DFT results

[RPBE//r2SCAN+rVV10] Si(111), with one H on each top Si atom, etch step (*Si)SiH2F + HF(g) + H2O(g) → *SiH + H2O(g) + SiH2F2(g) (HF breaking the last Si-Si back bond, with H2O as the proton's relay), 1.15 nm² cell (remark: r2SCAN+rVV10 missed its lab check on barriers): activation energy Ea with respect to the adsorbed reactant state = 1.19 eV, transition-state energy relative to the separated reactants = 0.90 eV, backward activation energy Ea,b (adsorbed products as reference) = 2.10 eV
[ωB97M-V/SMD//B3LYP-D4] the aqueous cleavage of the Si-N bond of Si(NH2)F2-N(SiH3)2 (a cluster model of silicon nitride) by HF with H3O⁺, 3 further explicit waters, etchant at 1 mol/L, its parts already together, associative path (remark: this method missed its lab check): relative Gibbs energy of the pre-reactive complex (25 °C, separated reactants as zero) = 17.3 kJ mol⁻¹, Gibbs free energy of the first transition state (Si-F bond formation and H transfer) relative to the separated reactants at 25 °C = 18.4 kJ mol⁻¹, free-energy difference at 25 °C (first intermediate, an adduct, minus separated reactants) = -38.2 kJ mol⁻¹, Gibbs free energy change ΔG on going from the separated reactants to the second TS (Si–O bond formation) at 25 °C = -21.2 kJ mol⁻¹, free energy of intermediate 2 (an adduct) with respect to the isolated reactants at 25 °C = -38.6 kJ mol⁻¹, Gibbs energy ΔG of transition state 3 (hydrogen transfer step) with respect to infinitely separated reactants at 25 °C = -24.1 kJ mol⁻¹
[r²SCAN] glassy InGaZnO4, Ga atom (bonded to 4 O; 3.83 Å from the defect) at interstitial H (charge -1; as H on metal; nearest metals Ga at 1.8 Å, In at 2.0 Å, Ga at 2.9 Å, In at 2.9 Å and In at 3.0 Å) (remark: such values missed their lab check; a learned potential made the glass; usually not the lowest form at this charge): NQCC C_Q for Ga-71 = 13.9 MHz, EFG tensor asymmetry = 0.16
[r2SCAN+rVV10] noncentrosymmetric orthorhombic Pca2₁ polymorph of Hf0.75Zr0.25O2, fully relaxed, one Hf24Zr8O64 special quasirandom structure (SQS), single-domain, x_1 along the long axis and x_3 along P, with P referenced to fluorite (remark: not checked against measurements): piezoelectric stress coefficient e33 = -1.46 C/m2, piezoelectric stress coefficient e31 = -1.58 C/m2, piezoelectric stress coefficient e32 = -1.54 C/m2, piezoelectric stress coefficient e15 = -0.24 C/m2, piezoelectric stress coefficient e24 = 0.66 C/m2
[PW6B95-D3(BJ)//ωB97X-D3(BJ)] gas-phase reaction MoOCl4 + SiCl(OSiH3)3 → Mo(OSi(OSiH3)3)Cl5, second reactant: a molecular model of a chloride; surface modeled: silica (remark: not checked against measurements): activation enthalpy at 298 K relative to the separated reactants on the singlet surface = 93.5 kJ mol⁻¹
[HSE06] wurtzite GaN in P63mc, Rh on Ga's site, net spin 0 μB at charge +2 and 1 μB at charge +1: (2+/+) thermodynamic transition level above the valence band edge = 0.87 eV, (2+/+) thermodynamic transition level below the conduction band edge = 2.34 eV
[r2SCAN ΔSCF] monoclinic HfO2, Zr_Hf-O_i complex, charge -2, atom: Zr with 8 O at 2.08 to 2.52 Å, part of the defect (remark: such values missed their lab check, which had only other elements; less sure, as charge may have moved towards the hole): Zr 3d core-level shift with respect to Zr_Hf in the 0 charge state = -0.47 eV, final-state contribution to the Zr 3d core-level shift relative to Zr on the Hf site in charge state 0 = -0.11 eV
[PBEsol on r2SCAN+rVV10 geometries] polar Pca2_1 Hf0.5Zr0.5O2(001) slab between the (110) faces of two molybdenum electrodes shorted together, 8 cation planes thick, ordered alloy, bcc Mo strained to fit the film, abrupt single-domain model, polarization counted from cubic fluorite, with 1/2 O removed and 1/2 F added for each outermost cation at its top interface, at the top electrode (remark: the same calculation in r2SCAN+rVV10 missed its lab check; includes any change in the interface's bonding): electron barrier with polarization pointing away from the electrode minus that with it pointing toward the electrode = 0.05 eV